Simulation summary

[r2SCAN] ZrRhZnIn (space group F-43m, no. 216), neutral vacancy on the Rh sublattice (V_Rh), 32-atom cell, from the pure elements: E_form = 2.08 eV
[PBEsol] PdAuAg4 (space group C2/m): volume = 16.3 Å3/atom
[PBEsol] Cs4O5At (space group I4, no. 79), neutral O self-interstitial (O_i), 30-atom cell (remark: doubtful: the average over energy may be far from the value at the Fermi level itself, and can even change the other way): density of states N(E) averaged over approximately EF ± 0.4 eV = 0.382 states/eV per atom
[HSE06] Cs2Na2Tl2BiSb (space group Pm, no. 6): D_calc = 5.291 g cm⁻³, mean nearest-neighbor separation = 3.335 Å, average distance from Bi to its 6 nearest neighbors = 3.242 Å, average distance from Sb to its 6 nearest neighbors = 3.196 Å
[r2SCAN] Ag5Cu2 (space group I4/mmm, no. 139), neutral Ag self-interstitial (Ag_i), 35-atom cell: density of states N(E) averaged over approximately EF ± 0.4 eV = 0.263 states/eV per atom
[r2SCAN] Zr2Ti2CrN5 (space group I4mm, no. 107), (110) face, 4.4 Å film (remark: not the ground state): vacuum work function = 2.52 eV
[rev-vdW-DF2] Rb2NbBr4I2 (space group I4/mmm, no. 139), neutral vacancy on the I sublattice (V_I), 36-atom cell (remark: doubtful: a missing or small moment may come from starting with too little spin, or none): density of states N(E) averaged over approximately EF ± 0.4 eV = 0.825 states/eV per atom
[PBEsol] Mg2Cd3Se2Te3 (space group Imm2, no. 44), (100) face, 6.7 Å film (remark: doubtful: the cells may differ in a second way, such as a distortion that only some of them made, so their differences needn't come from the stated change): VBM depth below vacuum = 5.41 eV
[PBEsol] CaPd2Au4 (space group I4/mmm, no. 139), (101) face, 12.7 Å film (remark: doubtful): density of states N(E) averaged over approximately EF ± 0.2 eV = 0.327 states/eV per atom
[r2SCAN] Mn4Ga4AlIn3 (space group Imm2) (remark: not the ground state; doubtful): volume = 18.8 Å3/atom
[HSE06] La2Pd3IrSn4 (space group P-4m2, no. 115), neutral vacancy on the La sublattice (V_La), 30-atom cell, from the pure elements (remark: doubtful: it includes the strain energy of another functional's geometry): E_form = 4.34 eV
[r2SCAN] HfPdAgIn (space group F-43m, no. 216), Zn replacing In (Zn_In), 1 in 8 (remark: doubtful): substitutional energy = 0.34 eV
[EAM (force field)] Ni5Al (space group P-62m, no. 189), (10-10) face, 14.9 Å film: surface formation energy = 2.13 J m-2
[HSE06] Sn2Si6C5Ge3 (space group Pm), neutral Ge-on-Sn antisite (next to 3 C and 1 Ge), 32-atom cell: density of states N(E) averaged over approximately EF ± 0.4 eV = 0.126 states/eV per atom
[HSE06] MgSn2Sb2 (space group Cmc21, no. 36), (010) face, 8.6 Å film: calculated band gap = 0.31 eV
[r2SCANh] Zn6AgTi7O21 (space group P1, no. 1), close pair: calculated maximum gap around the Fermi energy = 2.489 eV, calculated gap between the highest occupied and lowest unoccupied levels = 1.051 eV
[PET-OMAD-S (machine-learned potential)] Ag3Zn3Ga2 (space group C2/m, no. 12) (remark: doubtful: it relaxed to a cell whose proportions differ from the given one's by over 8%): polycrystalline shear modulus in the Voigt-Reuss-Hill approximation = 18.95 GPa, VRH-averaged elastic modulus E = 52.97 GPa, Poisson's ratio (Voigt–Reuss–Hill average) = 0.398, longitudinal wave speed cL in a polycrystal = 3.593 km/s, transverse sound velocity vt of the polycrystalline aggregate = 1.480 km/s, Debye temperature (elastic) = 198.6 K
[PBEsol] SrCuMnTe3 (space group P21/m, no. 11), (010) face, 8.3 Å film: density of states N(E) averaged over approximately EF ± 0.2 eV = 0.292 states/eV per atom, spin polarization ratio near the Fermi energy = 99.69 %, maximum atom-resolved spin moment = 3.744 Bohr magnetons
[PET-OMat-S (machine-learned potential)] Hf4N3 (space group R3m, no. 160), Nb replacing Hf (Nb_Hf) (site 2 of 4), 1 in 16: substitutional energy = 0.76 eV
[PBEsol] Si4C3Sn (space group R3m, no. 160), neutral vacancy on the Si sublattice (V_Si) (next to 4 C), 32-atom cell: density of states N(E) averaged over approximately EF ± 0.4 eV = 0.214 states/eV per atom
[r2SCAN] BaCa2Au2 (space group I4/mmm), Ga substituting for Au, 1 in 10: cell parameter a = 4.876 Å, c lattice constant = 13.19 Å, ⟨dNN⟩ (dopant site, 5-fold coordination) = 3.040 Å, relative change in volume per atom = 0.568 %
[PBEsol] TiAlN (space group I-4m2): minimum optical phonon frequency ω_min at the Γ point (imaginary modes negative) = 144.6 cm^-1
[r2SCAN+D3(BJ)-ATM] TaW4S8Se2 (space group Cm, no. 8): volume = 18.9 Å3/atom
[r2SCAN] Ca3GeN (space group Pm-3m, no. 221), neutral Ge-on-N antisite defect (Ge_N), 35-atom cell, from the pure elements (remark: doubtful): E_form = 3.95 eV